r2SCAN shifted to the HSE06 gap run on CsScSe2O6 (space group Pnma, #62) finished: onset of direct absorption at 1 per μm = 5.90 eV, theoretical onset above band gap = 0.05 eV, onset of direct absorption at 10 per μm = 5.99 eV, direct absorption at 589 nm = 0.00 per μm, efficiency of an ideal solar cell 0.5 μm thick by direct absorption = 0.0 %
r2SCAN+rVV10 shifted to the HSE06 gap run on C4H10N2O10Zn (space group C2/c) finished: onset of direct absorption at 1 per μm = 5.70 eV, theoretical onset above band gap = 0.24 eV, onset of direct absorption at 10 per μm = 6.17 eV, direct absorption at 589 nm = 0.00 per μm, efficiency of an ideal solar cell 0.5 μm thick by direct absorption = 0.0 %
r2SCAN+rVV10 shifted to the HSE06 gap run on NH4NaS (space group R-3m, #166) finished: onset of direct absorption at 1 per μm = 4.36 eV, theoretical onset above band gap = 0.25 eV, onset of direct absorption at 10 per μm = 4.87 eV, direct absorption at 589 nm = 0.00 per μm, efficiency of an ideal solar cell 0.5 μm thick by direct absorption = 0.0 %
r2SCAN+rVV10 shifted to the HSE06 gap run on orthorhombic SiSe2 finished: onset of direct absorption at 1 per μm = 3.44 eV, theoretical onset above band gap = 0.82 eV, onset of direct absorption at 10 per μm = 3.97 eV, direct absorption at 589 nm = 0.00 per μm, efficiency of an ideal solar cell 0.5 μm thick by direct absorption = 1.7 %
r2SCAN+rVV10 shifted to the HSE06 gap run on Li2Ge3Br8 (space group C2/m, #12) finished: onset of direct absorption at 1 per μm = 3.40 eV, theoretical onset above band gap = 0.13 eV, onset of direct absorption at 10 per μm = 3.84 eV, direct absorption at 589 nm = 0.00 per μm, efficiency of an ideal solar cell 0.5 μm thick by direct absorption = 1.7 %
r2SCAN+rVV10 shifted to the HSE06 gap run on C28H28Cl6Fe2N4O2S2 (space group P-1, #2) finished: onset of direct absorption at 1 per μm = 3.80 eV, theoretical onset above band gap = 0.02 eV, onset of direct absorption at 10 per μm = 3.86 eV, direct absorption at 589 nm = 0.00 per μm, efficiency of an ideal solar cell 0.5 μm thick by direct absorption = 0.3 %
r2SCAN+rVV10 shifted to the HSE06 gap run on Na3LiTl4Br8 (space group R-3m) finished: onset of direct absorption at 1 per μm = 3.95 eV, theoretical onset above band gap = 0.72 eV, onset of direct absorption at 10 per μm = 4.43 eV, direct absorption at 589 nm = 0.00 per μm, efficiency of an ideal solar cell 0.5 μm thick by direct absorption = 0.1 %
r2SCAN+rVV10 shifted to the HSE06 gap run on PbCs4O3 (space group P21, #4) finished: onset of direct absorption at 1 per μm = 2.91 eV, theoretical onset above band gap = 0.04 eV, onset of direct absorption at 10 per μm = 3.46 eV, direct absorption at 589 nm = 0.00 per μm, efficiency of an ideal solar cell 0.5 μm thick by direct absorption = 5.6 %
r2SCAN shifted to the HSE06 gap run on PdPbLi4O6 (space group C2, #5) finished: onset of direct absorption at 1 per μm = 3.95 eV, theoretical onset above band gap = 0.42 eV, onset of direct absorption at 10 per μm = 4.13 eV, direct absorption at 589 nm = 0.00 per μm, efficiency of an ideal solar cell 0.5 μm thick by direct absorption = 0.1 %
r2SCAN shifted to the HSE06 gap run on CoCaOS (space group P63mc, #186) finished: onset of direct absorption at 1 per μm = 3.37 eV, theoretical onset above band gap = 0.04 eV, onset of direct absorption at 10 per μm = 3.59 eV, direct absorption at 589 nm = 0.00 per μm, efficiency of an ideal solar cell 0.5 μm thick by direct absorption = 1.9 %
r2SCAN shifted to the HSE06 gap run on PuO(OH) (space group P21/m) finished: onset of direct absorption at 1 per μm = 2.92 eV, theoretical onset above band gap = 0.17 eV, onset of direct absorption at 10 per μm = 3.49 eV, direct absorption at 589 nm = 0.00 per μm, efficiency of an ideal solar cell 0.5 μm thick by direct absorption = 5.0 %
r2SCAN+rVV10 shifted to the HSE06 gap run on C12H19Cl2N3OPd (space group P-1, #2) finished: onset of direct absorption at 1 per μm = 4.57 eV, theoretical onset above band gap = 0.41 eV, onset of direct absorption at 10 per μm = 6.05 eV, direct absorption at 589 nm = 0.00 per μm, efficiency of an ideal solar cell 0.5 μm thick by direct absorption = 0.0 %
r2SCAN shifted to the HSE06 gap run on LaAcO2(O2) (space group Cm) finished: onset of direct absorption at 1 per μm = 5.48 eV, theoretical onset above band gap = 0.23 eV, onset of direct absorption at 10 per μm = 6.03 eV, direct absorption at 589 nm = 0.00 per μm, efficiency of an ideal solar cell 0.5 μm thick by direct absorption = 0.0 %
r2SCAN+rVV10 shifted to the HSE06 gap run on K6SBr2Cl2 (space group C2/m, #12) finished: onset of direct absorption at 1 per μm = 2.93 eV, theoretical onset above band gap = 0.09 eV, onset of direct absorption at 10 per μm = 3.61 eV, direct absorption at 589 nm = 0.00 per μm, efficiency of an ideal solar cell 0.5 μm thick by direct absorption = 5.2 %
r2SCAN+rVV10 shifted to the HSE06 gap run on HgSrK2Cl6 (space group R3, #146) finished: onset of direct absorption at 1 per μm = 4.53 eV, theoretical onset above band gap = 0.26 eV, onset of direct absorption at 10 per μm = 5.03 eV, direct absorption at 589 nm = 0.00 per μm, efficiency of an ideal solar cell 0.5 μm thick by direct absorption = 0.0 %
r2SCAN+rVV10 shifted to the HSE06 gap run on NaB3H8 (space group Pmmn, #59) finished: onset of direct absorption at 1 per μm = 6.75 eV, theoretical onset above band gap = 0.64 eV, onset of direct absorption at 10 per μm = 7.88 eV, direct absorption at 589 nm = 0.00 per μm, efficiency of an ideal solar cell 0.5 μm thick by direct absorption = 0.0 %
r2SCAN shifted to the HSE06 gap+SOC run on Tl2UO2Cl4 (space group C2/m) finished: onset of direct absorption at 1 per μm = 3.42 eV, theoretical onset above band gap = 0.18 eV, onset of direct absorption at 10 per μm = 4.25 eV, direct absorption at 589 nm = 0.00 per μm, efficiency of an ideal solar cell 0.5 μm thick by direct absorption = 1.6 %
r2SCAN+U shifted to the HSE06 gap run on MnNiP2O7 (space group C2, #5) finished: onset of direct absorption at 1 per μm = 4.80 eV, theoretical onset above band gap = 0.02 eV, onset of direct absorption at 10 per μm = 6.58 eV, direct absorption at 589 nm = 0.00 per μm, efficiency of an ideal solar cell 0.5 μm thick by direct absorption = 0.0 %
r2SCAN+rVV10 shifted to the HSE06 gap run on C4H10N2 (space group P21/c, #14) finished: onset of direct absorption at 1 per μm = 6.20 eV, theoretical onset above band gap = 0.05 eV, onset of direct absorption at 10 per μm = 6.39 eV, direct absorption at 589 nm = 0.00 per μm, efficiency of an ideal solar cell 0.5 μm thick by direct absorption = 0.0 %
r2SCAN+rVV10 shifted to the HSE06 gap run on C13H10CdFNO5 (space group P-1, #2) finished: onset of direct absorption at 1 per μm = 4.48 eV, theoretical onset above band gap = 0.15 eV, onset of direct absorption at 10 per μm = 4.93 eV, direct absorption at 589 nm = 0.00 per μm, efficiency of an ideal solar cell 0.5 μm thick by direct absorption = 0.0 %
r2SCAN+rVV10 shifted to the HSE06 gap run on YCeH2Br4 (space group P-6m2, #187) finished: onset of direct absorption at 1 per μm = 3.96 eV, theoretical onset above band gap = 0.02 eV, onset of direct absorption at 10 per μm = 3.97 eV, direct absorption at 589 nm = 0.00 per μm, efficiency of an ideal solar cell 0.5 μm thick by direct absorption = 0.0 %
r2SCAN+rVV10 shifted to the HSE06 gap run on C10H20CuN2O4 (space group P1, #1) finished: onset of direct absorption at 1 per μm = 5.26 eV, theoretical onset above band gap = 1.17 eV, onset of direct absorption at 10 per μm = 5.50 eV, direct absorption at 589 nm = 0.00 per μm, efficiency of an ideal solar cell 0.5 μm thick by direct absorption = 0.0 %
r2SCAN+rVV10 shifted to the HSE06 gap run on Br3Cl (space group P-1) finished: onset of direct absorption at 1 per μm = 3.22 eV, theoretical onset above band gap = 0.28 eV, onset of direct absorption at 10 per μm = 3.49 eV, direct absorption at 589 nm = 0.00 per μm, efficiency of an ideal solar cell 0.5 μm thick by direct absorption = 2.6 %
r2SCAN shifted to the HSE06 gap run on Ga3In14Pt2O8F15 (space group R-3, #148) finished: onset of direct absorption at 1 per μm = 3.12 eV, theoretical onset above band gap = 0.05 eV, onset of direct absorption at 10 per μm = 3.31 eV, direct absorption at 589 nm = 0.00 per μm, efficiency of an ideal solar cell 0.5 μm thick by direct absorption = 3.4 %